Calculated properties

| compound | space group | case | functional | remark | result |
|---|---|---|---|---|---|
| Sn$_2$SiSSe$_5$ | P3m1, #156 | - | mBEEF | - | calculated band gap 0.7 eV |
| In2GaAs3 | I4/mmm | - | DFT-PBEsol | - | formation energy 0.0 eV/atom |
| CuFe$_3$O | Pm$\bar{3}$m, #221 | - | DFT (r2SCAN) | without LO-TO splitting | highest phonon wavenumber at q = 0 (without LO–TO splitting) 655 cm-1 |
| A15 AuTa$_3$ | - | uniaxially strained by +1.2% along [110] | TASK | - | electronic density of states near the Fermi level (within about 0.2 eV) 1.200 states/eV per atom |
| NiPd$_2$MnFe$_4$ | P4/mmm, #123 | - | MACE-MPA-0 (machine-learned potential) | - | B$_0$ 140 GPa |
| IrBaK$_2$O$_4$ | I$\bar{4}$m2, #119 | +2% biaxial strain parallel to (001), zero out-of-plane strain | DFT (r2SCAN) | - | maximum local spin moment 1.676 Bohr magnetons; energy difference ΔE with respect to the unstrained lattice 7.752 meV atom⁻¹; mean in-plane normal stress in the tension-positive convention 3.639 GPa |
| Cu$_2$AuCd$_3$Mg$_2$ | C222, #21 | - | DFT-PBEsol | - | electronic density of states near the Fermi level (within about 0.2 eV) 0.232 states/eV per atom |
| WAg$_4$O$_5$ | I4/m, #87 | +2% biaxial strain parallel to (001), zero out-of-plane strain | hybrid DFT (HSE06) | - | calculated band gap 1.1 eV |
| Ca3FeRuO8 | R3m | - | hybrid DFT (HSE06) | - | calculated band gap 0.0 eV |
| ZnPd$_4$Co | P4/mmm, #123 | - | rVV10 | - | net spin moment 0.5 μ_B/atom |
| AlCo$_5$ | P$\bar{6}$2m, #189 | -2% equibiaxial strain in (0001) | DFT-PBEsol | - | net spin moment 1.1 μ_B/atom |
| Mo$_2$Na$_8$N$_4$SO$_3$ | P1, #1 | - | DFT (r2SCAN) | doubtful | orientationally averaged effective hole mass (harmonic average) 6.500 mₑ |